Simulation summary

1. TiO2:Al,Mo (rutile, 2 Al_Ti + 1 Mo_Ti in 16 f.u.), lowest-energy configuration found, relaxed at zero stress, space group Cm, ideal rutile axes a ≤ b, single domain, clamped, 0 K: PBEsol (remark: the same calculation in r2SCAN+rVV10 missed its lab check; functionals disagree on whether it's polar; the cell is polar, so this may be a frozen ferroelectric's response; undoped rutile TiO2 comes out much too soft) permittivity between fields of ±1 MV/cm (along c) 233, polarization induced by 1 MV/cm (along c, in the stiffer sense) 16.77 μC/cm², energy density stored at 1 MV/cm (along c, in the stiffer sense) 7.25 J/cm³, polarization induced by 1 MV/cm (along c, in the softer sense) 24.25 μC/cm², energy density stored at 1 MV/cm (along c, in the softer sense) 10.78 J/cm³
2. NaCl-type MgO with 8 Be substituted for Mg per 16 formula units, lowest-energy arrangement found, stress-free, space group I41/a, pseudocubic axes with a ≤ b ≤ c, single domain at 0 K, clamped strain: PBEsol (remark: not checked against measurements; the rock-salt cell is probably only metastable; the rock-salt cell is far from its ideal form; r2SCAN+rVV10 misses the rise in permittivity seen in real (Be,Mg)O films) permittivity between fields of ±1 MV/cm (along c) 8.83, polarization induced by 1 MV/cm (along c) 0.69 μC/cm², energy density stored at 1 MV/cm (along c) 0.35 J/cm³
3. RP-type layered perovskite Ca5Sn4O13, stress-free, space group Cmc2_1, ideal Ruddlesden-Popper cell axes a ≤ b, single domain at 0 K and fixed strain: PBEsol (remark: not checked against measurements) permittivity between fields of ±1 MV/cm (along c) 18.5, polarization induced by 1 MV/cm (along c) 1.55 μC/cm², energy density stored at 1 MV/cm (along c) 0.77 J/cm³
4. W-substituted CaTiO3 perovskite (1 W replacing Ti, 1 Ca vacancy, 8-f.u. cell), lowest-energy configuration found, zero stress, space group P1, pseudocubic axes a ≤ b ≤ c, single-domain response at 0 K and constant strain: PBEsol (remark: the same calculation in r2SCAN+rVV10 missed its lab check; the perovskite cell's tilts and polarity may come from its cation order; the cell is polar, so this may be a frozen ferroelectric's response; r2SCAN+rVV10 overestimates undoped CaTiO3's permittivity) permittivity between fields of ±1 MV/cm (along b) 164, polarization induced by 1 MV/cm (along b, in the stiffer sense) 8.88 μC/cm², energy density stored at 1 MV/cm (along b, in the stiffer sense) 3.95 J/cm³, polarization induced by 1 MV/cm (along b, in the softer sense) 19.92 μC/cm², energy density stored at 1 MV/cm (along b, in the softer sense) 9.43 J/cm³
5. perovskite (CaTiO3)_8 containing 2 Ca-site Bi and 2 Ti-site Sc, one stress-free quasi-random supercell, space group: P1, pseudocubic axes: a ≤ b ≤ c, single domain, temperature: 0 K, strain: fixed: r²SCAN+rVV10 with PBEsol's Born charges and ε∞ (remark: this method missed its lab check; the perovskite cell's tilts and polarity may come from its cation order; the field probably drives it into or near another form; the cell is polar, so this may be a frozen ferroelectric's response; r2SCAN+rVV10 overestimates undoped CaTiO3's permittivity) permittivity between fields of ±1 MV/cm (along a) 145, polarization induced by 1 MV/cm (along a, in the stiffer sense) 7.54 μC/cm², energy density stored at 1 MV/cm (along a, in the stiffer sense) 3.70 J/cm³, polarization induced by 1 MV/cm (along a, in the softer sense) 17.88 μC/cm², energy density stored at 1 MV/cm (along a, in the softer sense) 8.66 J/cm³
6. 8-formula-unit BaZrO3 perovskite supercell with 1 Ge substituted for Zr, stress-free C2/m reference state, axes a_pc ≤ b_pc ≤ c_pc, monodomain at 0 K, fixed-strain boundary conditions: PBEsol (remark: not checked against measurements; its symmetry isn't settled) permittivity between fields of ±1 MV/cm (along c) 54.8, polarization induced by 1 MV/cm (along c) 4.76 μC/cm², energy density stored at 1 MV/cm (along c) 2.36 J/cm³
7. NaCl-type CaO with 8 Be substituted for Ca per 16 formula units, one stress-free quasi-random supercell, space group: P1, pseudocubic axes: a ≤ b ≤ c, single domain, temperature: 0 K, strain: fixed: PBEsol (remark: not checked against measurements; the rock-salt cell is probably only metastable; the rock-salt cell is partly reconstructed) permittivity between fields of ±1 MV/cm (along c) 12.5, polarization induced by 1 MV/cm (along c) 1.02 μC/cm², energy density stored at 1 MV/cm (along c) 0.51 J/cm³
8. perovskite polymorph of NaTaO3, (111) film at 0% biaxial strain, space group Pnma, pseudocubic axes a ≤ b ≤ c, single domain at 0 K and fixed strain: LDA (remark: the same calculation in r2SCAN+rVV10 missed its lab check; functionals give different space groups; the soft mode is very sensitive to the pseudopotentials) permittivity between fields of ±1 MV/cm (normal to the film) 99.9, polarization induced by 1 MV/cm (normal to the film) 8.75 μC/cm², energy density stored at 1 MV/cm (normal to the film) 4.23 J/cm³
9. perovskite (SrHfO3)_8 cell with Zn occupying 1 and Nb occupying 2 of the Hf positions, lowest-energy arrangement found, stress-free, space group P-1, pseudocubic axes with a ≤ b ≤ c, single domain at 0 K, clamped strain: PBEsol (remark: not checked against measurements) permittivity between fields of ±1 MV/cm (along b) 41.5, polarization induced by 1 MV/cm (along b) 3.58 μC/cm², energy density stored at 1 MV/cm (along b) 1.78 J/cm³
10. anatase TiO2 supercell of 16 formula units with 1 Ti replaced by Y and 1 Li added interstitially, lowest-energy configuration found, relaxed to zero stress, space group P1, parent anatase axes with a ≤ b, single domain at 0 K and constant strain: LDA (remark: the same calculation in r2SCAN+rVV10 missed its lab check; seems to include a switch that may be irreversible; the cell is polar, so this may be a frozen ferroelectric's response) permittivity between fields of ±1 MV/cm (along b) 83.9, polarization induced by 1 MV/cm (along b, in the stiffer sense) 5.57 μC/cm², energy density stored at 1 MV/cm (along b, in the stiffer sense) 2.64 J/cm³, polarization induced by 1 MV/cm (along b, in the softer sense) 9.11 μC/cm², energy density stored at 1 MV/cm (along b, in the softer sense) 2.65 J/cm³
11. (111) rs-MgO/rs-BeO SL, repeat unit of 4 + 2 cation layers, cell fully relaxed in P21/m, pseudocubic a, b, c from shortest to longest, fixed-cell monodomain response at 0 K: PBEsol (remark: not checked against measurements; r2SCAN+rVV10 misses the rise in permittivity seen in real (Be,Mg)O films) permittivity between fields of ±1 MV/cm (normal to the layers) 8.31, polarization induced by 1 MV/cm (normal to the layers) 0.65 μC/cm², energy density stored at 1 MV/cm (normal to the layers) 0.32 J/cm³
12. Ruddlesden-Popper Ba3Hf2O7, (001) film at -2% biaxial strain, space group Ccce, the ideal Ruddlesden-Popper cell's axes a ≤ b, single domain at 0 K and fixed strain: PBEsol (remark: not checked against measurements) permittivity between fields of ±1 MV/cm (normal to the film) 25.4, polarization induced by 1 MV/cm (normal to the film) 2.16 μC/cm², energy density stored at 1 MV/cm (normal to the film) 1.08 J/cm³
13. TiO2:Mg,Sb (rutile, 2 Mg_Ti + 4 Sb_Ti in 12 f.u.), lowest arrangement found, stress-free, space group Pmmn, the ideal rutile cell's axes a ≤ b, single domain at 0 K and fixed strain: LDA (remark: the same calculation in r2SCAN+rVV10 missed its lab check; undoped rutile TiO2 comes out much too soft) permittivity between fields of ±1 MV/cm (along b) 32.6, polarization induced by 1 MV/cm (along b) 2.80 μC/cm², energy density stored at 1 MV/cm (along b) 1.39 J/cm³
14. perovskite SrZrO3 with 1 Sc for Zr and 1 Ta for Zr in 8 formula units, lowest arrangement found, stress-free, space group P-1, pseudocubic axes a ≤ b ≤ c, single domain at 0 K and fixed strain: LDA (remark: not checked against measurements) permittivity between fields of ±1 MV/cm (along c) 33.1, polarization induced by 1 MV/cm (along c) 2.84 μC/cm², energy density stored at 1 MV/cm (along c) 1.42 J/cm³
15. perovskite SrTiO3 with 1 Ba for Sr and 1 Hf for Ti in 8 formula units, one quasi-random cell, stress-free, space group R3, pseudocubic axes a ≤ b ≤ c, single domain at 0 K and fixed strain: PBEsol (remark: the same calculation in r2SCAN+rVV10 missed its lab check; seems to include a switch that may be irreversible; the cell is polar, so this may be a frozen ferroelectric's response; omits the quantum motion that keeps real SrTiO3 non-polar) permittivity between fields of ±1 MV/cm (along c) 236, polarization induced by 1 MV/cm (along c, in the stiffer sense) 5.95 μC/cm², energy density stored at 1 MV/cm (along c, in the stiffer sense) 2.74 J/cm³, polarization induced by 1 MV/cm (along c, in the softer sense) 35.67 μC/cm², energy density stored at 1 MV/cm (along c, in the softer sense) 8.60 J/cm³
16. rock-salt MgO with 2 Li for Mg and 2 F for O in 16 formula units, lowest arrangement found, stress-free, space group Fmmm, pseudocubic axes a ≤ b ≤ c, single domain at 0 K and fixed strain: r²SCAN+rVV10 with PBEsol's Born charges and ε∞ (remark: not checked against measurements; r2SCAN+rVV10 misses the rise in permittivity seen in real (Be,Mg)O films) permittivity between fields of ±1 MV/cm (along a) 9.52, polarization induced by 1 MV/cm (along a) 0.75 μC/cm², energy density stored at 1 MV/cm (along a) 0.38 J/cm³